DFT-PBEsol predicts that CoPb intermetallic (space group C2/m) has a mean density of states in a window of roughly ±0.2 eV centred on EF of 0.824 states/eV per atom.
r²SCAN-L predicts that Ni3Te4 (space group R-3m) (at 15 GPa) has a mean density of states in a window of roughly ±0.2 eV centred on EF of 0.636 states/eV per atom.
BEEF-vdW gives TaFeNi2 intermetallic (space group I4/mmm) a mean density of states in a window of roughly ±0.2 eV centred on EF of 0.752 states/eV per atom, an average Fermi velocity of 2.920 10⁵ m/s, a spin polarisation in the vicinity of the Fermi level of -56.63 %, a largest single-site spin moment (m_max) of 1.903 Bohr magnetons and a relative energy E_rel (reference: Amm2 structure) of -1.40 meV per atom.
DFT (r2SCAN) predicts that Hf2VAl (space group P4/mmm) (on the lattice of Hf2VIn) (remark: doubtful: the cells may be in different spin or electronic states, so their differences needn't come from the stated change) has a mean density of states in a window of roughly ±0.2 eV centred on EF of 0.470 states/eV per atom and an average Fermi velocity of 3.318 10⁵ m/s.
DFT (LDA) predicts that BaCaNi2Si2 (barium calcium nickel silicide) (space group P4mm) has a mean density of states in a window of roughly ±0.2 eV centred on EF of 0.671 states/eV per atom.
optPBE-vdW predicts that CoCu3 intermetallic (space group Cmmm) has a mean density of states in a window of roughly ±0.2 eV centred on EF of 0.671 states/eV per atom, an average Fermi velocity of 3.499 10⁵ m/s, a spin polarisation in the vicinity of the Fermi level of -45.02 %, a largest single-site spin moment (m_max) of 1.273 Bohr magnetons and an orbital moment of the most magnetic element of 0.086 Bohr magnetons.
When In3U (Pm-3m) is measured, the ordered moment is 1 μB (AuCu3 type, for U, neutron diffraction or Mössbauer). TM predicts that AuCu3-type In3U (remark: not the ground state) has a mean density of states in a window of roughly ±0.2 eV centred on EF of 0.607 states/eV per atom, an average Fermi velocity of 4.532 10⁵ m/s, a spin polarisation in the vicinity of the Fermi level of 29.54 % and a largest single-site spin moment (m_max) of 2.427 Bohr magnetons.
BLYP+U+SOC predicts that NdAlSi2 (space group P-3m1) (+2.4% biaxial strain in the (0001) plane, other dimensions held) has a mean density of states in a window of roughly ±0.2 eV centred on EF of 0.339 states/eV per atom, a largest single-site spin moment (m_max) of 2.844 Bohr magnetons and a largest orbital moment magnitude on any atom of 1.210 Bohr magnetons.
DFT-PBEsol predicts that UCuAs2 (uranium copper arsenide) (space group P4/nmm) (biaxial ε∥ = +1%, (001) plane) has a mean density of states in a window of roughly ±0.2 eV centred on EF of 1.668 states/eV per atom, a spin polarisation in the vicinity of the Fermi level of 80.82 %, a strain-induced change in total energy of 1.621 meV per atom and an average in-plane stress (σxx + σyy)/2 (tensile > 0) of 1.592 GPa.
rMS-RPBEl predicts that VRuGa intermetallic (space group P63/mmc) (lattice parameters set to VNiGa values) has a mean density of states in a window of roughly ±0.2 eV centred on EF of 0.582 states/eV per atom.
hybrid DFT (HSE06) predicts that Sr2Pd3ZnGe4 (space group P-4m2) has a mean density of states in a window of roughly ±0.2 eV centred on EF of 0.361 states/eV per atom.
DFT (r2SCAN) predicts that ordered ZrTe0.5Se0.5 (space group P-6m2) has a mean density of states in a window of roughly ±0.2 eV centred on EF of 0.357 states/eV per atom and an average Fermi velocity of 3.578 10⁵ m/s.
SCAN predicts that MoTa2Ge2Si4 (space group C222) has a mean density of states in a window of roughly ±0.2 eV centred on EF of 0.226 states/eV per atom.
DFT (r2SCAN) gives quaternary Heusler SnCoRhMn (space group F-43m) a mean density of states in a window of roughly ±0.2 eV centred on EF of 0.316 states/eV per atom, an average Fermi velocity of 6.462 10⁵ m/s, a spin polarisation in the vicinity of the Fermi level of 40.47 %, a polycrystalline shear modulus in the Voigt-Reuss-Hill approximation of 74.75 GPa, a Young's modulus E in the Hill approximation of 194.8 GPa and a second-order elastic constant C11 of 224.1 GPa.
optB86b-vdW gives HfZrNi4 (space group F-43m) a mean density of states in a window of roughly ±0.2 eV centred on EF of 0.880 states/eV per atom.
hybrid DFT (HSE06) gives MgY2Ni4Si3 (magnesium yttrium nickel silicide) (space group P-4m2) (biaxial ε∥ = +1.5%, (110) plane) a mean density of states in a window of roughly ±0.2 eV centred on EF of 0.403 states/eV per atom.